Calculated properties

Calculations on thermal ALD of Ti5Si3 on Si/Ti-terminated Ti5Si3(0001) using Ti(C6H6)2, SiH4 and H2 in sequence (doses: 10 Pa for 2 s then 100 Pa for 10 s then 100 Pa for 10 s, with 5 s purges) with a mean-field microkinetic model on optB88-vdW//rev-vdW-DF2 (worse than guessing on published processes) (remark: this model missed its lab check; growth from the precursor alone may be false; the model has no sink for the precursor's carbon, so any that stays limits growth; no growth of Ti5Si3, with solid TiH2 favoured; that may be false, as this functional puts deposition too far uphill; the lack of growth may be false, as a ligand can't leave in the model) yield a net areal density of Si atoms added per cycle at 100 °C of 0.00 atoms/nm² and a net areal density of Ti atoms added per cycle at 100 °C of 0.0052 atoms/nm².

With a mean-field microkinetic model on RPBE//rev-vdW-DF2 (worse than guessing on published processes), we obtain for thermal ALD of ZrSi2 on Si-terminated ZrSi2(021) (axes c < a < b) from ZrCp2Cl2, then SiH4, then H2 (doses: 10 Pa for 2 s then 100 Pa for 10 s then 100 Pa for 10 s, with 5 s purges) (remark: this model missed its lab check; the model has no sink for the precursor's carbon, so any that stays limits growth; no growth of ZrSi2; that may be false, as this functional puts deposition too far uphill; not yet steady) a net areal density of Si atoms added per cycle at 400 °C of 0.025 atoms/nm² and a net areal density of Zr atoms added per cycle at 400 °C of 0.00 atoms/nm².

With a mean-field microkinetic model on optB88-vdW//rev-vdW-DF2 (worse than guessing on published processes), we obtain for thermal ALD of TiSi on Si-terminated TiSi(210) (axes b < c < a) from TiCpCl3, then SiH2Cl2 (doses: 10 Pa for 2 s then 100 Pa for 10 s, with 5 s purges) (remark: this model missed its lab check; the model has no sink for the precursor's carbon, so any that stays limits growth; some by-products' volatility is assumed; no growth of TiSi, with solid SiC favoured; that may be false, as this functional puts deposition too far uphill) a net areal density of Si atoms added per cycle at 400 °C of 0.023 atoms/nm² and a net areal density of Ti atoms added per cycle at 400 °C of 0.011 atoms/nm².

With a mean-field microkinetic model on RPBE//rev-vdW-DF2 (worse than guessing on published processes), we obtain for thermal ALD of TiSi2 on Si/Ti-terminated C54-TiSi2(131) (axes a < b < c) from Ti(N(CH3)2)2Cl2, then SiH4 (doses: 10 Pa for 2 s then 100 Pa for 10 s, with 5 s purges) (remark: this model missed its lab check; growth from the precursor alone may be false; the model has no sink for the precursor's carbon, so any that stays limits growth; saturation is unsure, as dense layers rebuild the surface; no growth of TiSi2; that may be false, as this functional puts deposition too far uphill) a net areal density of Si atoms added per cycle at 300 °C of 0.014 atoms/nm², a net areal density of Ti atoms added per cycle at 300 °C of 0.0068 atoms/nm², a net areal density of Si atoms added per cycle at 400 °C of 0.074 atoms/nm² and a net areal density of Ti atoms added per cycle at 400 °C of 0.037 atoms/nm².